First-principles data

We ran MS1 on O4SiTi [I41md, #109] and found that its electron effective mass is 2.25 electron masses.